Computed values

germanium-I, defect pair of a nitrogen substitutional and an indium substitutional, at the measured lattice, charge -1, spin 1/2, about C3v symmetry, nucleus: Ge with 4 Ge at 2.45 to 2.48 Å, 4.21 Å from the atom with the most spin, mean of 6 alike
functional: HSE06
remark: the cell is far too small for this state; sensitive to the k-mesh; rough, as it's sensitive to the k-mesh; the isotropic part lacks core polarization
⁷³Ge principal hyperfine coupling constant of smallest magnitude: -21.6 MHz
intermediate-magnitude principal value of the ⁷³Ge hyperfine tensor: -22.0 MHz
principal component of A(⁷³Ge) with the largest absolute value: -23.7 MHz

α-quartz GeO2 [P3121], Al on Ge's site next to interstitial H, charge +1, spin 1/2, about C1 symmetry, nucleus: Ge with 4 O at 1.72 to 1.83 Å, 1.83 Å from the atom with the most spin
functional: HSE06
remark: HSE06, which gave the structure, may spread the hole too far; the isotropic part lacks core polarization
⁷³Ge principal hyperfine coupling constant of smallest magnitude: 11.5 MHz
intermediate-magnitude principal value of the ⁷³Ge hyperfine tensor: 12.0 MHz
principal component of A(⁷³Ge) with the largest absolute value: 12.8 MHz

zinc-blende SiGe, interstitial vanadium atom, an ordered alloy, charge +2, spin 3/2, about Td symmetry, nucleus: Ge with 4 Si at 2.40 to 2.46 Å and 1 V at 2.82 Å, 2.82 Å from the atom with the most spin, mean of 6 alike
functional: HSE06
remark: the isotropic part lacks core polarization
⁷³Ge principal hyperfine coupling constant of smallest magnitude: 0.66 MHz
intermediate-magnitude principal value of the ⁷³Ge hyperfine tensor: 1.50 MHz
principal component of A(⁷³Ge) with the largest absolute value: -2.69 MHz